DFT results

According to LAK, Nb2V3Ru (Cmmm) (remark: doubtful: it includes the strain energy of another functional's geometry) has a ΔH$_{mix}$ relative to Nb$_5$Ru (Cmmm) and V$_5$Ru (Cmmm) of 65.74 meV atom⁻¹.